Computed values

[B3LYP-D4/C-PCM with 12 explicit outer waters] Ti(C6H4O2)(OH)(H2O)4⁺ (aq), pentagonal bipyramidal, singlet, ligand bound by 2 phenolic O; ligand, in any protonation state: catecholate: mean bond length from Ti to the ligand's phenolic O = 1.967 Å, mean Ti–O(hydroxo) distance = 1.793 Å, Ti–water bond distance (avg.) = 2.204 Å, number of solute–outer water hydrogen bonds with the solute as donor = 8, number of solute–outer water hydrogen bonds with the solute as acceptor = 5